Relaxed structures from a DFT study of Ir on Ga's site in InGaAs2 (P-4m2)

They can include metastable forms and reference structures, such as a clean host or a free molecule. Learned potentials proposed many of the starting structures, and made any amorphous part.

A periodic cell (As128Ga63In64Ir), relaxed in HSE06:
256
Lattice="-16.6389 0 11.8529 16.6389 0 11.8529 0 16.6389 -11.8529" pbc="T T T"
As 0 14.517 -10.255
As 2.08 16.52 -7.695
As -2.079 16.624 -7.522
In 0.042 16.627 -5.986
In 4.117 16.627 -5.986
In -0.008 12.46 -5.925
In -4.161 16.637 -5.928
As 0.01 14.561 -4.356
As 4.149 14.561 -4.356
As 0.002 6.231 -4.32
As -4.163 10.397 -4.334
As -0.004 10.388 -4.326
As 4.163 10.388 -4.327
As -8.332 14.569 -4.317
As -4.166 14.558 -4.334
As 8.324 14.558 -4.334
Ga -6.24 10.399 -2.963
Ga -2.086 10.4 -2.966
Ga 2.079 10.399 -2.964
Ga -6.245 14.561 -2.96
Ga -2.076 14.567 -2.982
Ga 2.079 14.557 -2.975
Ga 6.235 14.567 -2.982
Ga 10.404 14.562 -2.96
Ga -2.066 6.226 -2.938
Ga 2.079 6.237 -2.948
Ga -10.414 14.572 -2.939
As -2.09 8.324 -1.596
As 2.079 8.325 -1.592
As -6.238 12.479 -1.595
As -2.078 12.488 -1.608
As 2.079 12.483 -1.601
As 6.236 12.488 -1.608
In -4.152 4.158 0.008
In -4.165 8.322 0.003
In -0.01 8.343 -0.01
In 4.169 8.343 -0.01
In 8.324 8.322 0.003
In -8.316 12.477 0.003
In -4.155 12.485 -0.005
In -0.002 12.493 -0.008
In 4.161 12.493 -0.008
In 8.314 12.485 -0.005
In 12.474 12.477 0.003
In 0.04 0.014 0.081
In 0.04 4.146 0.081
In 4.119 4.146 0.081
As -4.113 2.08 1.606
As -8.326 6.233 1.589
As -4.165 6.242 1.597
As 8.324 6.242 1.597
As 0 6.282 1.598
As 4.16 6.282 1.598
As -12.479 10.378 1.592
As -8.321 10.393 1.594
As -4.16 10.405 1.594
As -0.001 10.42 1.592
As 4.16 10.42 1.592
As 8.319 10.405 1.594
As 12.479 10.393 1.593
As -12.48 14.517 1.598
As -8.315 14.556 1.597
As -4.154 14.566 1.589
As 0.001 14.573 1.588
As 4.158 14.573 1.588
As 8.313 14.565 1.589
As 12.474 14.556 1.597
As 0.18 2.08 1.735
As 3.979 2.08 1.735
Ga -6.217 2.08 2.967
Ga -2.023 2.08 2.994
Ga 6.182 2.08 2.994
Ga -6.247 6.238 2.961
Ga -2.081 6.255 2.96
Ga 6.24 6.255 2.96
Ga 2.08 6.41 2.957
Ga -10.401 10.387 2.962
Ga -6.24 10.399 2.964
Ga -2.08 10.412 2.962
Ga 6.239 10.411 2.962
Ga 10.399 10.399 2.964
Ga 2.079 10.471 2.959
Ga -14.559 14.388 2.957
Ga -10.399 14.543 2.96
Ga 14.558 14.543 2.96
Ga -6.234 14.561 2.961
Ga -2.076 14.568 2.96
Ga 2.079 14.589 2.96
Ga 6.235 14.568 2.961
Ga 10.392 14.56 2.961
Ir 2.08 2.079 3.213
As 2.08 4.278 4.158
As -6.243 4.159 4.333
As -2.079 4.174 4.33
As 6.238 4.174 4.33
As -10.402 8.309 4.332
As -6.248 8.317 4.332
As -2.085 8.331 4.331
As 6.244 8.331 4.331
As 10.407 8.316 4.332
As -10.395 12.467 4.331
As -6.232 12.482 4.332
As -2.079 12.49 4.332
As 2.079 12.528 4.338
As 6.238 12.49 4.332
As 10.391 12.482 4.332
As 14.553 12.467 4.331
As -10.401 16.624 4.33
As 2.08 8.433 4.352
As -14.56 12.366 4.352
In -8.324 0.005 5.934
In -12.48 4.152 5.936
In -8.324 4.154 5.934
In -4.161 4.162 5.925
In 0.042 4.172 5.866
In 4.117 4.172 5.866
In 8.32 4.162 5.925
In 12.483 4.154 5.934
In -12.478 8.307 5.932
In -8.326 8.31 5.934
In -4.166 8.322 5.924
In -0.008 8.339 5.928
In 4.167 8.338 5.928
In 8.325 8.321 5.924
In 12.485 8.309 5.934
In 16.637 8.307 5.932
In -12.472 12.46 5.928
In -8.314 12.477 5.924
In -4.154 12.489 5.934
In -0.002 12.492 5.931
In 4.161 12.492 5.931
In 8.313 12.489 5.934
In 12.473 12.477 5.924
In -8.319 16.637 5.925
As -12.484 2.08 7.539
As -8.333 2.08 7.539
As -4.164 2.08 7.514
As 0.018 2.08 7.462
As 4.141 2.08 7.462
As 8.323 2.08 7.515
As 12.492 2.08 7.539
As -12.482 6.231 7.533
As -8.332 6.23 7.536
As -4.166 6.241 7.519
As 0.01 6.237 7.497
As 4.149 6.237 7.497
As 8.324 6.24 7.519
As 12.49 6.229 7.536
As -8.317 10.398 7.518
As -4.163 10.401 7.518
As -0.004 10.411 7.526
As 4.163 10.411 7.526
As 8.322 10.401 7.519
As -4.148 14.569 7.536
As 0.002 14.568 7.533
As 4.157 14.567 7.533
Ga -14.56 2.08 8.918
Ga -10.413 2.08 8.92
Ga -6.244 2.08 8.892
Ga -2.065 2.08 8.852
Ga 2.079 2.08 8.855
Ga 6.224 2.08 8.852
Ga 10.402 2.08 8.892
Ga 14.571 2.08 8.92
Ga -10.414 6.226 8.914
Ga -6.245 6.237 8.893
Ga -2.076 6.231 8.871
Ga 2.079 6.241 8.877
Ga 6.235 6.231 8.871
Ga 10.404 6.237 8.893
Ga -10.395 10.4 8.887
Ga -6.24 10.399 8.889
Ga -2.086 10.399 8.886
Ga 2.079 10.4 8.889
Ga 6.244 10.399 8.887
Ga -2.066 14.572 8.914
Ga 2.079 14.562 8.905
As -2.075 0.009 10.238
As 2.079 0.006 10.237
As 6.234 0.009 10.238
As -2.075 4.151 10.238
As 2.079 4.154 10.237
As 6.234 4.151 10.238
As -2.078 8.311 10.245
As 6.236 8.31 10.245
As -10.434 0.011 10.305
As -6.246 0.003 10.263
As 10.405 0.002 10.263
As -10.434 4.148 10.305
As 14.593 4.148 10.306
As -14.559 4.162 10.284
As -6.246 4.157 10.263
As 10.405 4.157 10.263
As -10.391 8.324 10.256
As -6.238 8.319 10.257
As 2.079 8.315 10.251
As 10.397 8.319 10.258
As -6.242 12.479 10.258
As -2.09 12.475 10.256
As 2.079 12.473 10.26
As 6.248 12.474 10.256
As 2.079 16.636 10.284
In -4.155 0.006 11.843
In 0.002 0.007 11.838
In 4.157 0.007 11.838
In 8.313 0.005 11.843
In -4.155 4.154 11.843
In 0.002 4.153 11.838
In 4.157 4.153 11.838
In 8.313 4.154 11.843
In -4.155 8.314 11.847
In -0.002 8.306 11.845
In 4.161 8.306 11.845
In 8.313 8.314 11.848
In -0.01 12.456 11.842
In 4.168 12.456 11.842
In -12.52 0.014 11.933
In -8.328 0.002 11.861
In 12.487 0.001 11.861
In -8.328 4.158 11.86
As -4.174 2.08 13.446
As -0.004 2.08 13.442
As 4.162 2.08 13.442
As 8.333 2.08 13.447
As -4.154 6.233 13.442
As 0.001 6.226 13.441
As 4.157 6.226 13.441
As -0.002 10.378 13.445
As -8.367 2.08 13.459
Ga -6.263 2.08 14.819
Ga -2.086 2.08 14.815
Ga 2.079 2.08 14.813
Ga 6.245 2.08 14.815
Ga -6.234 6.238 14.814
Ga -2.076 6.231 14.813
Ga 2.079 6.21 14.813
Ga 6.235 6.231 14.814
Ga 2.079 10.327 14.812
Ga -2.08 10.387 14.815
As -6.238 0 16.186
As -2.079 0.005 16.188
As 2.079 0.015 16.191
As 6.237 0.004 16.188
As 10.396 0 16.186
As 2.079 4.145 16.191
As -6.237 4.159 16.186
As -2.079 4.156 16.188
As 6.237 4.155 16.188
As -2.079 8.309 16.186
As 2.079 8.27 16.191
In -4.156 0.006 17.787
In 0 0.008 17.788
In 4.159 0.008 17.788
In 0 4.152 17.789
As 0.003 2.08 19.392
As -2.046 0.011 22.159

A periodic cell (As128Ga63In64Ir, net moment 2 μB), relaxed in HSE06:
256
Lattice="-16.6389 0 11.8529 16.6389 0 11.8529 0 16.6389 -11.8529" pbc="T T T"
As -0.007 14.538 -10.254
As -2.101 16.632 -7.525
In 0.002 8.31 -5.919
In -0.004 12.472 -5.928
In -4.172 16.634 -5.923
As 0.008 14.571 -4.36
As 4.151 14.571 -4.36
As 0.005 6.233 -4.316
As -4.162 10.397 -4.332
As -0.001 10.395 -4.331
As 4.16 10.395 -4.331
As -8.328 14.564 -4.32
As -4.165 14.554 -4.332
As 8.324 14.554 -4.332
Ga -6.24 10.399 -2.963
Ga -2.082 10.401 -2.966
Ga 2.079 10.4 -2.964
Ga 6.241 10.401 -2.966
Ga -6.242 14.557 -2.961
Ga -2.074 14.568 -2.981
Ga 2.079 14.563 -2.981
Ga 6.233 14.568 -2.981
Ga 10.401 14.557 -2.961
Ga -2.072 6.233 -2.946
Ga 2.079 6.229 -2.936
Ga -10.408 14.566 -2.946
As -2.085 8.324 -1.594
As 2.079 8.323 -1.59
As -6.238 12.478 -1.594
As -2.075 12.487 -1.606
As 2.079 12.486 -1.605
As 6.234 12.487 -1.606
In -4.167 4.163 0.002
In -4.163 8.323 0.003
In -0.006 8.331 -0.003
In 4.164 8.331 -0.003
In 8.322 8.323 0.003
In -8.317 12.475 0.003
In -4.154 12.484 -0.005
In 0.001 12.488 -0.006
In 4.158 12.488 -0.006
In 8.313 12.484 -0.005
In 12.476 12.475 0.003
In -8.313 16.636 0.002
In 12.472 16.636 0.002
In 0.005 0.018 0.061
In 0.006 4.141 0.061
In 4.153 4.141 0.061
As -4.196 2.08 1.59
As -8.328 6.236 1.592
As -4.168 6.244 1.596
As 8.327 6.243 1.596
As -0.007 6.26 1.599
As 4.166 6.26 1.599
As -12.479 10.388 1.593
As -8.321 10.393 1.595
As -4.159 10.405 1.595
As -0.001 10.411 1.593
As 4.16 10.411 1.593
As 8.318 10.405 1.595
As 12.48 10.393 1.595
As -12.473 14.538 1.599
As -8.312 14.555 1.596
As -4.152 14.563 1.592
As 0.002 14.567 1.59
As 4.156 14.567 1.59
As 8.311 14.563 1.592
As 12.471 14.555 1.596
As 0.009 2.08 1.723
As 4.15 2.08 1.723
Ga -2.137 2.08 2.976
Ir 2.079 2.08 2.963
Ga -6.249 6.238 2.962
Ga -2.088 6.248 2.963
Ga 6.247 6.248 2.963
Ga 2.079 6.296 2.951
Ga -10.401 10.39 2.965
Ga -6.24 10.399 2.963
Ga -2.079 10.408 2.964
Ga 2.079 10.424 2.961
Ga 6.238 10.408 2.965
Ga 10.399 10.399 2.963
Ga -14.559 14.502 2.951
Ga -10.392 14.551 2.963
Ga -6.231 14.56 2.962
Ga -2.074 14.565 2.963
Ga 2.079 14.571 2.962
Ga 6.233 14.565 2.963
Ga 10.39 14.56 2.962
Ga 14.55 14.551 2.963
As 2.079 0.009 4.204
As 2.079 4.15 4.204
As -6.252 4.16 4.333
As -2.101 4.166 4.328
As 6.26 4.166 4.328
As -10.404 8.311 4.335
As -6.246 8.318 4.332
As -2.084 8.328 4.331
As 6.243 8.328 4.331
As 10.405 8.318 4.332
As 2.079 8.355 4.337
As -14.559 12.444 4.337
As -10.396 12.471 4.331
As -6.234 12.481 4.332
As -2.076 12.487 4.335
As 2.079 12.497 4.336
As 6.235 12.487 4.335
As 10.393 12.481 4.332
As 14.555 12.471 4.331
As -10.379 16.632 4.328
In -8.328 0.002 5.933
In 0.018 0.006 5.866
In 4.141 0.006 5.866
In -12.483 4.155 5.938
In -8.328 4.158 5.933
In -4.172 4.165 5.93
In 0.018 4.154 5.866
In 4.141 4.154 5.866
In 8.331 4.165 5.93
In 12.487 4.158 5.933
In -12.482 8.31 5.934
In -8.325 8.313 5.932
In -4.164 8.323 5.924
In -0.004 8.327 5.924
In 4.163 8.327 5.924
In 8.323 8.323 5.924
In 12.484 8.313 5.932
In -12.476 12.472 5.924
In -8.316 12.476 5.924
In -4.155 12.486 5.931
In 0.002 12.489 5.934
In 4.157 12.489 5.934
In 8.314 12.486 5.931
In 12.475 12.476 5.924
In -8.308 16.634 5.93
As -12.485 2.08 7.54
As -8.327 2.08 7.532
As -4.164 2.08 7.517
As 0.009 2.08 7.478
As 4.15 2.08 7.478
As 8.323 2.08 7.517
As 12.486 2.08 7.532
As -12.485 6.233 7.537
As -8.328 6.235 7.533
As -4.165 6.244 7.521
As 0.008 6.227 7.493
As 4.151 6.227 7.493
As 8.323 6.244 7.521
As 12.487 6.235 7.533
As -8.318 10.397 7.52
As -4.162 10.401 7.52
As -0.001 10.403 7.522
As 4.16 10.403 7.522
As 8.321 10.401 7.52
As -4.152 14.564 7.533
As 0.005 14.566 7.537
As 4.154 14.566 7.537
Ga -14.559 2.08 8.921
Ga -10.404 2.08 8.908
Ga -6.241 2.08 8.891
Ga -2.07 2.08 8.863
Ga 2.079 2.08 8.859
Ga 6.229 2.08 8.863
Ga 10.4 2.08 8.891
Ga 14.563 2.08 8.908
Ga -10.408 6.233 8.907
Ga -6.242 6.241 8.892
Ga -2.074 6.231 8.872
Ga 2.079 6.235 8.872
Ga 6.233 6.231 8.872
Ga 10.401 6.241 8.892
Ga -6.24 10.399 8.89
Ga -2.082 10.397 8.887
Ga 2.079 10.399 8.889
Ga 6.241 10.397 8.887
Ga -2.072 14.566 8.907
Ga 2.079 14.569 8.917
As -2.073 0.006 10.243
As 2.079 0.005 10.24
As 6.232 0.006 10.243
As -2.073 4.154 10.243
As 2.079 4.155 10.24
As 6.232 4.154 10.243
As -2.075 8.311 10.247
As 2.079 8.312 10.248
As 6.234 8.311 10.247
As -10.412 0.008 10.287
As -6.236 -0.001 10.257
As 10.395 -0.001 10.257
As -14.559 4.151 10.302
As -10.412 4.152 10.287
As -6.236 4.161 10.257
As 10.395 4.161 10.257
As 14.571 4.152 10.287
As -10.395 8.324 10.259
As -6.238 8.321 10.259
As 10.397 8.321 10.259
As -6.242 12.478 10.259
As -2.085 12.475 10.259
As 2.079 12.475 10.263
As 6.244 12.475 10.259
In -4.151 0.002 11.846
In 0.004 0.003 11.841
In 4.154 0.003 11.841
In 8.309 0.002 11.845
In -4.151 4.158 11.846
In 0.004 4.156 11.841
In 4.154 4.156 11.841
In 8.309 4.158 11.846
In -4.154 8.315 11.848
In 0.001 8.311 11.847
In 4.158 8.311 11.847
In 8.313 8.315 11.848
In -0.006 12.467 11.85
In 4.165 12.467 11.85
In -12.486 0.018 11.914
In -8.313 4.163 11.855
As -8.285 2.08 13.443
As -4.142 2.08 13.444
As 0.005 2.08 13.442
As 4.154 2.08 13.442
As 8.301 2.08 13.444
As -4.152 6.236 13.445
As 0.002 6.232 13.443
As 4.156 6.232 13.443
As -0.001 10.388 13.446
Ga -10.343 2.08 14.829
Ga -6.215 2.08 14.819
Ga -2.068 2.08 14.817
Ga 2.079 2.08 14.816
Ga 6.227 2.08 14.817
Ga 10.374 2.08 14.819
Ga -6.231 6.238 14.815
Ga -2.074 6.233 14.816
Ga 2.079 6.227 14.815
Ga 6.233 6.233 14.816
Ga -2.079 10.39 14.817
Ga 2.079 10.374 14.814
As -6.228 0 16.186
As -2.073 0.003 16.189
As 2.079 0.006 16.19
As 6.232 0.003 16.189
As 10.387 0 16.186
As -6.229 4.16 16.186
As -2.073 4.157 16.189
As 2.079 4.154 16.19
As 6.232 4.157 16.189
As -2.076 8.311 16.188
As 2.079 8.301 16.189
In -4.152 0.002 17.786
In 0.003 0.005 17.791
In 4.156 0.005 17.791
In 0.003 4.155 17.791
As 0.005 2.08 19.393
As -2.068 0.008 22.14
As 2.079 0.009 22.155

A periodic cell (As128Ga63In64Ir, charge +2), relaxed in DD-r2SCAN (8% exact exchange):
256
Lattice="-16.5781 0 11.8196 16.5781 0 11.8196 0 16.5781 -11.8196" pbc="T T T"
As -0.011 14.499 -10.227
As -2.079 16.567 -7.502
In -0.007 12.43 -5.915
In -4.161 16.576 -5.894
In 8.304 16.576 -5.894
As 0.001 6.217 -4.319
As -4.146 10.36 -4.315
As 0 10.362 -4.318
As 4.144 10.362 -4.318
As -8.297 14.511 -4.308
As -4.15 14.501 -4.313
As 0.01 14.507 -4.327
As 4.134 14.507 -4.327
As 8.293 14.501 -4.312
Ga 2.072 6.232 -2.967
Ga -6.217 10.361 -2.954
Ga -2.074 10.369 -2.96
Ga 2.072 10.371 -2.962
Ga 6.217 10.369 -2.96
Ga -2.078 14.518 -2.959
Ga 2.072 14.513 -2.952
Ga 6.221 14.518 -2.959
Ga -2.061 6.222 -2.95
Ga -6.225 14.504 -2.949
Ga 10.368 14.504 -2.949
As -2.077 8.294 -1.596
As 2.072 8.294 -1.599
As -6.216 12.432 -1.594
As -2.068 12.441 -1.601
As 2.072 12.438 -1.597
As 6.211 12.441 -1.601
In -4.148 4.151 0.006
In 0.017 4.167 -0.006
In 4.127 4.167 -0.006
In -4.149 8.295 -0.001
In -0.003 8.305 -0.015
In 4.147 8.305 -0.015
In 8.292 8.295 -0.001
In -8.286 12.427 -0.001
In -4.143 12.438 -0.004
In 0 12.438 -0.003
In 4.144 12.438 -0.003
In 8.286 12.438 -0.004
In -12.451 16.555 -0.006
In -8.286 16.572 0.006
In 12.43 16.572 0.006
As -4.13 2.072 1.593
As -8.291 6.218 1.595
As -4.151 6.223 1.594
As -0.011 6.223 1.592
As 4.155 6.223 1.592
As 8.294 6.222 1.594
As -12.432 10.361 1.594
As -8.289 10.357 1.592
As -4.146 10.366 1.592
As -0.003 10.361 1.594
As 4.146 10.361 1.594
As 8.289 10.365 1.592
As 12.433 10.357 1.592
As -12.423 14.499 1.592
As -8.284 14.5 1.594
As -4.144 14.505 1.595
As -0.001 14.504 1.597
As 4.144 14.504 1.597
As 8.287 14.505 1.595
As 12.427 14.5 1.594
As 0.08 2.072 1.667
As 4.064 2.072 1.667
Ga 2.072 6.237 2.908
Ga 2.072 10.356 2.943
Ga -14.506 14.485 2.908
Ga -6.212 2.072 2.968
Ga -2.093 2.072 3.002
Ir 2.072 2.072 2.955
Ga 6.237 2.072 3.002
Ga -10.361 6.217 2.955
Ga -6.222 6.221 2.957
Ga -2.087 6.231 2.955
Ga 6.231 6.231 2.955
Ga 10.366 6.221 2.957
Ga -10.358 10.356 2.953
Ga -6.217 10.361 2.955
Ga -2.077 10.366 2.953
Ga 6.221 10.366 2.953
Ga 10.361 10.361 2.955
Ga 14.501 10.356 2.953
Ga -10.347 14.491 2.955
Ga -6.213 14.501 2.957
Ga -2.074 14.505 2.955
Ga 2.072 14.5 2.952
Ga 6.217 14.505 2.955
Ga 10.356 14.501 2.957
Ga 14.491 14.491 2.955
As 2.072 0.08 4.243
As 2.072 4.064 4.243
As -6.217 4.147 4.317
As -2.079 4.155 4.318
As 6.223 4.155 4.318
As -10.361 8.288 4.316
As -6.222 8.289 4.319
As -2.079 8.295 4.316
As 2.072 8.274 4.318
As 6.222 8.294 4.316
As 10.365 8.289 4.319
As -14.506 12.449 4.318
As -10.356 12.428 4.316
As -6.213 12.433 4.319
As -2.074 12.435 4.316
As 2.072 12.424 4.314
As 6.217 12.435 4.316
As 10.357 12.433 4.319
As 14.499 12.428 4.316
As -10.356 16.567 4.318
As -6.218 16.576 4.317
As 2.072 16.574 4.313
As 10.361 16.575 4.317
In -8.294 0 5.913
In -0.023 0.017 5.916
In 4.167 0.017 5.917
In -8.294 4.144 5.913
In -4.161 4.147 5.925
In -0.023 4.127 5.916
In 4.167 4.127 5.917
In 8.304 4.147 5.926
In 12.437 4.144 5.914
In -12.434 8.292 5.905
In -8.294 8.287 5.914
In -4.151 8.293 5.911
In -0.007 8.292 5.904
In 4.15 8.292 5.904
In 8.295 8.292 5.911
In 12.438 8.287 5.915
In 16.577 8.292 5.906
In -12.428 12.43 5.904
In -8.284 12.43 5.911
In -4.141 12.436 5.914
In -0.001 12.43 5.905
In 4.145 12.43 5.905
In 8.284 12.436 5.915
In 12.427 12.43 5.911
As -12.434 2.072 7.499
As -8.294 2.072 7.507
As -4.15 2.072 7.509
As 0.002 2.072 7.515
As 4.142 2.072 7.515
As 8.294 2.072 7.51
As 12.437 2.072 7.508
As -12.435 6.217 7.501
As -8.297 6.212 7.511
As -4.149 6.221 7.507
As 0.01 6.216 7.493
As 4.134 6.215 7.493
As 8.293 6.221 7.507
As 12.441 6.212 7.512
As -8.289 10.36 7.505
As -4.146 10.363 7.504
As 0 10.36 7.501
As 4.144 10.36 7.502
As 8.29 10.363 7.505
As -4.138 14.511 7.512
As 0.001 14.506 7.501
As 4.143 14.506 7.501
Ga -10.369 2.072 8.862
Ga -6.227 2.072 8.872
Ga -2.088 2.072 8.877
Ga 2.072 2.072 8.882
Ga 6.231 2.072 8.878
Ga 10.371 2.072 8.873
Ga -10.373 6.222 8.869
Ga -6.225 6.218 8.87
Ga -2.077 6.205 8.86
Ga 2.072 6.21 8.868
Ga 6.221 6.205 8.861
Ga 10.369 6.218 8.871
Ga -6.217 10.361 8.865
Ga -2.074 10.353 8.859
Ga 2.072 10.351 8.857
Ga 6.217 10.353 8.86
Ga -2.061 14.501 8.869
Ga 2.072 14.491 8.853
Ga 6.204 14.501 8.869
As -10.363 0.01 10.237
As -6.218 0 10.228
As -2.073 0.001 10.229
As 2.072 0 10.232
As 6.216 0.001 10.23
As 10.362 0 10.229
As -14.506 4.142 10.215
As -10.363 4.134 10.237
As -6.218 4.144 10.228
As -2.073 4.143 10.229
As 2.072 4.144 10.232
As 6.216 4.143 10.23
As 10.362 4.144 10.229
As 14.506 4.134 10.237
As -10.357 8.294 10.223
As -6.215 8.29 10.225
As -2.068 8.281 10.218
As 2.072 8.284 10.223
As 6.211 8.281 10.219
As 10.359 8.29 10.226
As -6.219 12.432 10.225
As -2.078 12.429 10.223
As 2.072 12.428 10.22
As 6.221 12.429 10.223
In -4.148 -0.001 11.825
In -0.002 0 11.826
In 4.145 0 11.826
In 8.292 -0.001 11.825
In -4.148 4.145 11.825
In -0.001 4.145 11.826
In 4.145 4.144 11.826
In 8.292 4.145 11.825
In -8.286 4.151 11.826
In -4.143 8.284 11.815
In 0 8.285 11.817
In 4.144 8.285 11.817
In 8.286 8.284 11.816
In -4.149 12.427 11.819
In -0.003 12.417 11.804
In 4.146 12.418 11.804
In 0.016 16.555 11.813
As -8.304 2.072 13.412
As -4.155 2.072 13.416
As -0.004 2.072 13.417
As 4.148 2.072 13.417
As 8.298 2.072 13.416
As -4.143 6.217 13.414
As -0.001 6.219 13.416
As 4.144 6.219 13.416
As -0.003 10.361 13.413
Ga -6.222 2.072 14.787
Ga -2.078 2.072 14.779
Ga 2.072 2.072 14.775
Ga 6.222 2.072 14.779
Ga -2.073 6.217 14.775
Ga 2.072 6.222 14.771
Ga 2.072 10.366 14.762
As -2.075 0 16.134
As 6.218 -0.001 16.134
As -6.217 4.147 16.136
As -2.075 4.145 16.134
As 2.072 4.148 16.133
As 6.218 4.145 16.134
As -2.074 8.287 16.136
As 2.072 8.299 16.134
In -4.141 0 17.733
In -0.001 -0.001 17.724
In 4.144 -0.001 17.724
In -0.001 4.145 17.724
In 4.144 4.145 17.724
As -0.001 2.072 19.318
Ga -2.066 2.072 20.682
Ga 2.072 2.072 20.668
As 2.072 0.002 22.035
As -2.072 0.01 22.057
